| Compound | Case | Method | Remark | Minimum Ru–Ru bond length [Å] | Length of the longest ruthenium–ruthenium bond [Å] | Ru–Cl(ads) bond length [Å] |
|---|---|---|---|---|---|---|
| clean Ru(0001) surface | surface Ru atom (bonded to 9 Ru, and to Cl of the adsorbate; level with the adsorbate-free surface's top heavy atom; one of 6 alike) beside reacted InCl3 (split into ClIn (on Ru) and 2 × Cl (on Ru)), adsorbed at a surface density of 0.99 × 10¹⁴ per cm² | r2SCAN+rVV10 | other products may be lower | 2.58 | 2.73 | 2.46 |